Calculated properties

apatite-type Ba2La3Si3O12F, negative charge carriers (e⁻); r2SCAN + spin-orbit coupling (remark: The electrons are so heavy that they may hop rather than move in bands, which the calculation assumes); absolute Seebeck coefficient S(T = 600 K) at doping level N = 1e+18 cm⁻³ -908 μV K⁻¹; absolute Seebeck coefficient S(T = 600 K) at doping level N = 1e+19 cm⁻³ -709 μV K⁻¹; absolute Seebeck coefficient S(T = 600 K) at doping level N = 1e+20 cm⁻³ -511 μV K⁻¹; absolute Seebeck coefficient S(T = 600 K) at doping level N = 1e+21 cm⁻³ -314 μV K⁻¹
Sr2GaAlSe5 [Cmc2_1], 300 K; r2SCAN+rVV10; lattice heat conductivity 1.3 W/m·K; lattice contribution to thermal conductivity in the isotopically pure limit 1.3 W/m·K; phonon thermal conductivity for a grain size of 100 nm 1.1 W/m·K; thermal diffusivity α (lattice only) 0.82 mm²/s; C_V/V 1.57 MJ/(m³ K); specific-heat-weighted anharmonic phonon linewidth in percent of frequency 4.1
C2H9Ag2N2S3Sb [Pc]; r2SCAN+rVV10 and r2SCAN; ν of the strongest IR band 2370 cm-1; maximum IR mode intensity 3288 km/mol; summed IR intensity ΣI_IR 10104 km/mol; maximum polar-mode LO frequency ω_LO 3431 cm-1
SrMnO3 [C222_1]; r2SCAN+U; percent change in lattice parameter a per 1% change in volume 0.37; relative change in lattice constant b (%) for a volume expansion of 1% 0.35; percentage change in lattice constant c for a volume change of 1% 0.28
Y2GeO5 [C2/c], electrons; r2SCAN + spin-orbit coupling; absolute Seebeck coefficient S(T = 600 K) at doping level N = 1e+18 cm⁻³ -488 μV K⁻¹; absolute Seebeck coefficient S(T = 600 K) at doping level N = 1e+19 cm⁻³ -293 μV K⁻¹; absolute Seebeck coefficient S(T = 600 K) at doping level N = 1e+20 cm⁻³ -120 μV K⁻¹
LaCdSbO [P4/nmm]; DFT-r2SCAN; highest phonon frequency ω_max 470 cm-1; highest LO phonon frequency at Γ 470 cm-1; first moment of the normalized phonon density of states 159 cm-1; Debye temperature from the first moment of the phonon density of states 304 K; largest gap in the phonon spectrum 47 cm-1; zero-point energy (ZPE) 29.5 meV per atom
4Hb-TaS2; r2SCAN+rVV10; DOS(E_F) (with SOC) 0.43 per eV per atom; cohesion energy calculated with SO coupling 5.87 eV atom⁻¹ [observed: TaS2 (phase not stated): cohesive energy = 5.87 eV per atom]
Ca2Si5N8 [Cc], at 300 K; DFT-r2SCAN; 50% quantile of the κ_L-weighted phonon frequency distribution for a 100 nm grain size 118 cm-1; 90% quantile of the κ_L-weighted phonon frequency distribution for a 100 nm grain size 518 cm-1
Cu8O7 [Cm], 300 K; DFT-r2SCAN; 50% quantile of the κ_L-weighted phonon frequency distribution for a 100 nm grain size 62 cm-1; 90% quantile of the κ_L-weighted phonon frequency distribution for a 100 nm grain size 168 cm-1
HgBeTe2 [Cm]; DFT-r2SCAN (remark: signs depend on the cell's orientation); d11 (SHG) 90.9 pm/V; d32 (SHG) -77.9 pm/V; d13 (SHG) -66.2 pm/V; d33 (SHG) 59.7 pm/V; d12 (SHG) -49.3 pm/V; d31 (SHG) 42.8 pm/V
HfGeSe [P4/nmm]; PBEsol + spin-orbit coupling; a-axis resistivity at 300 K 19 uOhm cm; electrical resistivity along the c axis at 300 K 90 uOhm cm
BaAg2S2 [P-3m1]; DFT-HSE06; electronic contribution to the dielectric constant 5.94; refractive index 2.44; optical anisotropy Δn 0.009; reflectance R (hν < E_g) 0.175; electronic polarizability volume 17.9 Å³ per formula unit
SrCaZnBi2 [Cmc21]; r2SCAN+rVV10 and r2SCAN; ⟨ε_∞⟩ 13.84
BaSi4O9 [P321], 300 K; DFT-r2SCAN; cutoff frequency for 50% of the phonon heat transport 79 cm-1; cutoff frequency for 90% of the phonon heat transport 419 cm-1
monoclinic BaBiO3 [C2/m], positive charge carriers (holes); HSE06 + spin-orbit coupling; absolute Seebeck coefficient S(T = 300 K) at doping level N = 1e+18 cm⁻³ 624 μV K⁻¹; absolute Seebeck coefficient S(T = 300 K) at doping level N = 1e+19 cm⁻³ 425 μV K⁻¹; absolute Seebeck coefficient S(T = 300 K) at doping level N = 1e+20 cm⁻³ 228 μV K⁻¹; absolute Seebeck coefficient S(T = 300 K) at doping level N = 1e+21 cm⁻³ 62 μV K⁻¹
IrSbTe [P2_13], negative charge carriers (e⁻); HSE06 + spin-orbit coupling; maximum power factor per unit relaxation time (PF/τ) for Seebeck magnitudes ≥ 100 μV/K at 300 K 3.7 ×10¹⁰ W/(m K² s); maximum power factor per unit relaxation time (PF/τ) for Seebeck magnitudes ≥ 100 μV/K at 600 K 18 ×10¹⁰ W/(m K² s)